Formula & Symmetry & System & Theory & Remark & Result \\
\hline
Cu5AlSi & P21/m & - & r2SCAN & - & cell volume per atom 11.9 Å³ per atom \\
Al5 Bi1 P4 & No. 4 & - & r2SCAN & - & magnetic moment per atom 0.00 μB/atom \\
luzonite Ga0.75Al0.25As & No. 215 & - & r2SCAN & - & bulk elastic modulus 73 GPa \\
Ga3Ge2 & R-3m & - & r2SCAN & - & magnetic moment per atom 0.00 μB/atom \\
O6 Os2 Ra1 & No. 2 & - & r2SCAN & - & G 72 GPa; modulus of elasticity 183 GPa \\
Co1 Fe2 O1 Zr3 & No. 227 & - & r2SCAN & - & cell volume per atom 14.8 Å³ per atom \\
Cr3 Cu3 Nb4 & No. 8 & - & r2SCAN & - & maximum local magnetic moment 2.71 μB; magnetization 0.00 T; magnitude of the spin polarization at the Fermi level 0.00 % \\
Au1 Si1 Te3 W1 & No. 2 & NSP calculation & r2SCAN+rVV10 & - & enthalpy of formation -0.06 eV per atom \\
Al3 Cu2 Fe1 Te8 Zn1 & No. 35 & - & r2SCAN+rVV10 & - & calculated band gap 0.53 eV \\
Fe1 Mg1 O12 V4 & No. 10 & - & r2SCAN+U & - & mass per unit volume 3.90 g/cc; E_compound − E_competing phases 15 meV/atom \\
Ba3WO6 (tribarium tungstate) & No. 225 & (311)-oriented surface & r2SCAN & perhaps lowered by a distortion & surface energy γ 0.85 J/m² \\
In3 Ni1 Pd8 & No. 69 & u: 7.2, double counting: fixed, kelvin: 600 & PBEsol+DMFT at 600 K with U = 7.2 eV and a fixed double counting & - & smaller of the magnetic-ion shares of the valence and conduction band edge states in DMFT, taken as 0 when no gap exists or a wide band sets it 0.00 % \\
Cs2 Eu1 O2 & No. 2 & - & r2SCAN & - & mass per unit volume 4.22 g/cc; E_compound − E_competing phases 3 meV/atom; E_coh 3.82 eV per atom; DOS(E_F) 0.78 per eV per atom \\
FePdPt6 & Fm-3m & - & r2SCAN & - & enthalpy of formation -0.16 eV per atom \\
Ba2CoO4 & P21/c & - & r2SCAN & - & G 31 GPa; modulus of elasticity 81 GPa \\
CaPtOF2 & Pmn21 & - & r2SCAN & - & magnetic moment per atom 0.00 μB/atom \\